DFT results

an isolated pair of neutral Si and Ba atoms, lowest electronic state found, relative to the separate atoms
functional: scalar-relativistic LDA
remark: not checked against measurements
interaction energy at a separation of 1.2 Å: 71.37 eV
interaction energy at a separation of 1.3 Å: 48.27 eV
interaction energy at a separation of 1.4 Å: 32.05 eV
interaction energy at a separation of 1.5 Å: 20.88 eV
interaction energy at a separation of 1.6 Å: 13.27 eV
interaction energy at a separation of 1.8 Å: 4.649 eV